DFT results

Compound	Symmetry	experimental value	Functional	Result
NaMg2InSe3S	Cm	-	PET-OMAD-S (machine-learned potential)	bulk elastic modulus 40 GPa
Ti6Nb2PdPt3	I4mm	-	DFT (PBEsol)	average volume per atom 15.7 Å3/atom
HfPt2Au	P4/mmm	-	r2SCAN meta-GGA	average volume per atom 16.8 Å3/atom
germanium(II) selenide	R-3m	GeSe (Pnma): band gap 1.08 eV (indirect)	B3PW91	calculated energy gap 0.67 eV